Computed values

vacuum-separated Hf0.5Zr0.5O2 (100) slab containing 8 cation planes and constructed from the tetragonal structure (space group P42/nmc), indices based on a 3.6 × 3.6 × 5.2 Å unit cell, alternating Hf/Zr layers, 1 NH substituted for O per 37 Å² on each side; PBEsol on r²SCAN+rVV10 geometries (remark: not checked against measurements; the film left that phase as it relaxed, and what it became depends on the search); slab excess energy over the bulk crystal and isolated NH3 and H2O at 0 K, divided by the combined area of both faces: 1.689 J m⁻²; energy above the monoclinic bulk (space group P21/c), with NH3 and H2O referenced to the free molecules at 0 K: 595.6 meV per cation
CoAl (Pm-3m), freestanding 1.74-nm-diameter nanowire oriented along the [100] direction, 60 atoms per unit cell, composition Al30Co30, T = 300 K, transport along the wire axis; RPBE on rescaled PBEsol geometries (remark: not checked against measurements; the k-mesh may miscount a channel; another spin state competes); Sharvin conductance: 16.8 G₀; ballistic Landauer conductance per cross-sectional area G/A: 0.526 ×10¹⁵ S/m²; bulk-normalized ballistic conductance per area: 1.13; (σ/τ)/(σ/τ)_bulk at equal constant τ: 0.756; fraction of the ballistic conductance carried by the more conductive spin channel: 50 %
breaking in water of the silicon–oxygen bond of Si(OH)2F-OSiH3, a cluster mimicking SiO2, by NH2OH binding through its own oxygen, with 3 extra explicit water molecules and 1 M etchant, via an associative route; ωB97M-V/SMD//B3LYP-D4 (remark: this method missed its lab check; the change with temperature is unreliable); overall free-energy barrier ΔG‡ (80 °C, largest climb from the reactants or any earlier minimum): 84.0 kJ/mol; lg(k/s⁻¹) per bond from Eyring theory at 80 °C and c(etchant) = 1 mol/L: 0.4
binding of the HO2⁻ anion to [Bi(H2O2)(OH)(H2O)4]²⁺ yielding [Bi(HO2)2(H2O)4]⁺ + H2O in water, ligand, in any protonation state: peroxide; PBE0-D3(BJ)/SMD//B3LYP-D4 with 12 explicit outer waters (remark: the same calculation in ωB97M-V/SMD missed its lab check; the method's mean absolute error on like measurements is 2.2 log units); log10 K_assoc at T = 25 °C: 7.5
binding of neutral C2H2O4 to [Si(C2HO4)(OH)3(H2O)] in water yielding [Si(C2O4)2(H2O)2] and 2 H2O, ligand, in any protonation state: oxalate; r²SCAN-D4/SMD//B3LYP-D4 with no outer waters (remark: not checked against measurements, and ωB97M-V/SMD's mean absolute error on binding constants is 8.1 log units); logarithmic equilibrium constant log K at 25 °C: -0.3
bare Ru(0001), reaction CH3O3S* → CH3O2S* + O* at a full inhibitor layer of methanesulfonic acid (bound by MeSO3H → CH3SO3* + ½ H2; 5.7 per nm²), 1.57 nm² cell; r²SCAN+rVV10; partial charge of the reacting Ru atom at the transition state from Bader analysis: 0.23 e; partial charge of the reacting S atom at the transition state from Bader analysis: 2.34 e; partial charge of the reacting O atom at the transition state from Bader analysis: -0.75 e
clean W(110), reaction MoCl5 → MoCl4* + Cl* at a full inhibitor layer of methanesulfonic acid (bound by MeSO3H → CH3SO3* + ½ H2; 6.1 per nm²), A = 1.48 nm², P = 10 Pa; transition-state theory on rev-vdW-DF2//r²SCAN+rVV10 (remark: not checked against measurements; each molecule is taken to wait as the bound ion; from a constrained structure, not a true saddle; the adsorbed precursor is ionized, so this holds only at about one per cell; with estimated vibrations); base-10 logarithm of the unimolecular rate constant from the adsorbed state in s⁻¹ at 400 °C: -23.1
Mo(110), with half a layer of O in threefold hollows (2×1), O atom (in OH; bonded to H, and to 3 Mo of the surface; one of 2 alike) of reacted H2O2 (split into 2 × OH (on Mo)), coverage 0.89 per nm²; RPBE ΔSCF on r²SCAN+rVV10 geometries (remark: other products may be lower); binding energy E_b of the oxygen 1s level with respect to the Fermi energy after calibration to one experimental line: 532.09 eV
hydrogen-terminated silicon (111) with one Si-H bond per top-layer atom, etch step (*Si)3Si• + BCl3(g) → (*Si)3SiCl + BCl2(g) (the dangling bond taking Cl from BCl3), periodic slab with a lateral area of 1.15 nm²; HSE06-D3(BJ)//r²SCAN+rVV10 (remark: its k-points omit Γ, so the gap may be too wide); lowest unoccupied energy level of the slab relative to vacuum after the reaction step and removal of any gaseous product: -3.65 eV
free pair of neutral copper and hafnium atoms, unrestricted formalism, lowest electronic state obtained; scalar-relativistic r²SCAN; mean-square total spin ⟨S²⟩ at a distance of 0.35 Å: 3.76; mean-square total spin ⟨S²⟩ at a distance of 0.4 Å: 3.86; mean-square total spin ⟨S²⟩ at a distance of 0.45 Å: 3.77; mean-square total spin ⟨S²⟩ at a distance of 0.5 Å: 3.76; mean-square total spin ⟨S²⟩ at a distance of 0.6 Å: 8.75; mean-square total spin ⟨S²⟩ at a distance of 0.7 Å: 8.75
free pair of neutral rhodium and barium atoms, energies in the center-of-mass system, collision at zero impact parameter, lowest state found; scalar-relativistic PBE0 (remark: not checked against measurements); minimum internuclear distance at a collision energy of 1 eV: 1.801 Å; minimum internuclear distance at a collision energy of 3 eV: 1.740 Å; minimum internuclear distance at a collision energy of 10 eV: 1.614 Å; minimum internuclear distance at a collision energy of 30 eV: 1.437 Å; minimum internuclear distance at a collision energy of 100 eV: 1.202 Å; minimum internuclear distance at a collision energy of 300 eV: 0.975 Å
B-Ta2O5, point defect Rh_{Ta}; r²SCAN with HSE06 band edges (remark: less sure for a partly filled d or f shell; the carriers may be the host's own; a charge may not be stable; the host's gap is unsure); E(3+/2+) - E_VBM: 0.49 eV; E_CBM - E(3+/2+): 4.25 eV
gas-phase OH⁺ formation via e⁻ + SO(OH) → SO + OH⁺ + 2e⁻; B2GP-PLYP-D3(BJ)//ωB97X-D3(BJ) (remark: not checked against measurements); minimum energy thermochemically required for the reaction at 0 K: 15.70 eV
stack of 4 WSe2 monolayers arranged as AbA CaC AcA CaC, sites labeled bottom to top, uppercase for anions and lowercase for cations; LDA (remark: not checked against measurements); V_2 − V_1 (mean electrostatic potential at each layer's atoms, layers numbered from the bottom): 76.5 mV; V_3 − V_2 (mean electrostatic potential at each layer's atoms, layers numbered from the bottom): 1.1 mV; V_4 − V_3 (mean electrostatic potential at each layer's atoms, layers numbered from the bottom): -13.2 mV
free pair of neutral cesium and gold atoms, lowest electronic state found, relative to the separated-atom limit; scalar-relativistic Hartree-Fock (remark: not checked against measurements); interaction energy at a separation of 0.9 Å: 579.9 eV; interaction energy at a separation of 1 Å: 366.9 eV; interaction energy at a separation of 1.1 Å: 233.6 eV; interaction energy at a separation of 1.2 Å: 150.6 eV; interaction energy at a separation of 1.3 Å: 98.35 eV; interaction energy at a separation of 1.4 Å: 65.01 eV
reaction Ta(CH3O)* → Ta* + CH3O* on Al-terminated Al3Ta(110); RPBE//rev-vdW-DF2 (remark: this method puts whole depositions too far uphill); ΔE of reaction with adsorbates at infinite separation: 0.89 eV
Si-terminated NbSi2(10-12) slab with one Ti atom substituted for Si in its uppermost atomic plane; RPBE on rescaled rev-vdW-DF2 geometries (remark: the same calculation in rev-vdW-DF2 missed its lab check on pure metals); substitutional energy of Ti at the Si site (μ_Ti and μ_Si from the pure solids): 1.19 eV; ΔE_seg (this site minus the equivalent site at 4.1 Å depth): 0.20 eV
La,Nb co-doped antipolar orthorhombic Pbca ZrO2 with 12.5% La and 12.5% Nb on the cation sites, no applied stress, one SQS realization with cell contents Zr24La4Nb4O64; LDA (remark: not checked against measurements; the polar phase is strongly distorted); energy difference from the polar Pca2_1 phase, E − E(Pca2_1): -0.9 meV per formula unit
O vacancy near the amorphous Al2O3/β-Ga2O3(-201) interface, 3.3 Å into the β-Ga2O3 from interface 1, total charge +1, reaction: H in the O vacancy → the vacancy + H on a nearby anion; r2SCAN (remark: one path at one site in one model; the products have a lower arrangement; not checked against measurements); backward barrier: 0.33 eV; reaction energy ΔE_r (E_FS − E_IS): 2.10 eV
SiCl3* dissociation to SiCl2* + Cl* at the (111) surface of iridium; harmonic transition-state theory on RPBE//rev-vdW-DF2; log10 of the forward rate coefficient in s⁻¹ at 200 °C: 6.7; log10 of the forward rate coefficient in s⁻¹ at 300 °C: 7.7; log10 of the forward rate coefficient in s⁻¹ at 400 °C: 8.4; log10 of the reverse reaction rate per site in s⁻¹ at unit coverages and 300 °C: 5.8
the gas-phase dissociative ionization e⁻ + InOCl → InCl + O⁺ + 2 e⁻; B2GP-PLYP-D3(BJ)//ωB97X-D3(BJ) (remark: not checked against measurements); minimum energy thermochemically required for the reaction at 0 K: 15.83 eV
clean Cu(111), reaction C5H7O2* + H2O → Hacac + OH* at a full inhibitor layer of acetylacetone (enol) (bound by Hacac → C5H7O2* + ½ H2; 2.7 per nm²), A = 1.48 nm², P = 10 Pa; transition-state theory on optB88-vdW//r²SCAN+rVV10 (remark: r2SCAN+rVV10 missed its lab check on layers' densities and losses; an upper limit; from a constrained structure, not a true saddle; includes a rearrangement of the surface; with estimated vibrations); log10(net TOF / s⁻¹) at 150 °C, without competing reactions: -1.7; log10(net TOF / s⁻¹) at 250 °C, without competing reactions: -0.2; log10(net TOF / s⁻¹) at 350 °C, without competing reactions: 0.7; log10(net TOF / s⁻¹) at 450 °C, without competing reactions: 1.4
GaF3(01-12) at its fivefold site, reaction Ga* + 3 F* + 3 HCl(g) → Ga vacancy + GaCl3(g) + 3 HF(g) at a top Ga atom (originally bonded to 5 F), 2.01 nm² cell; ωB97M-V//r²SCAN+rVV10 (remark: r2SCAN+rVV10 missed its lab check on which materials etch); energy change of the overall reaction per etched atom: 3.36 eV
Be-substituted wurtzite ZnO (50% cation-site substitution), fully relaxed, single Zn24Be24O48 SQS, single domain; r²SCAN+rVV10 (remark: not checked against measurements); piezoelectric tensor component e31: -0.49 C/m²; piezoelectric tensor component e15: -0.31 C/m²; clamped-film piezoelectric coefficient e31,f: -0.79 C/m²